Simulation summary

Formula  Space group  System  Method  Remark  Result
Ca2BiF(100) surface  P4/nmm, #129  d_slab = 11.6 Å  SCAN+rVV10  doubtful: it includes the strain energy of another functional's geometry  surface energy per unit area 0.78 J/m^2
Sc2Zn3O6  R3m, #160  -  HSE  -  calculated largest energy gap near the Fermi level 3.766 eV; calculated energy of the lowest unoccupied state relative to the highest occupied state 3.766 eV
BaMnAs2O8(110) surface  C2/m, #12  d_slab = 8.9 Å  HSE  not the ground state  total magnetic moment per atom 0.25 μB per atom
GaNbO4  Pnc2, #30  -  SevenNet-l3i5 (machine-learned potential)  -  arithmetic mean of the Voigt and Reuss shear moduli 54.61 GPa; Young's modulus (Voigt–Reuss–Hill average) 148.0 GPa; isotropic Poisson ratio (VRH) 0.355; polycrystalline longitudinal sound velocity 6.560 km s⁻¹; polycrystalline transverse sound velocity 3.112 km s⁻¹; ΘD (elastic) 467.0 K
IrSF  R3m, #160  selenium replacing sulfur (Se_S), 1 of 16 replaced  DFT-LDA  -  calculated largest energy gap near the Fermi level 1.098 eV; calculated energy of the lowest unoccupied state relative to the highest occupied state 1.098 eV
K2RbAg3O6  P2/m, #10  -  RPA@r²SCAN  -  E_mix (ref. RbAgO2 and KAgO2, both Pmmm) 3.474 meV per atom
Li2BaCd2Ge2  R-3m  -  r²SCAN  -  DOS within ~0.2 eV of EF 0.219 states/eV per atom
YMoN3  Ama2, #40  -  vdW-DF3-opt2  -  calculated largest energy gap near the Fermi level 1.006 eV; calculated energy of the lowest unoccupied state relative to the highest occupied state 1.006 eV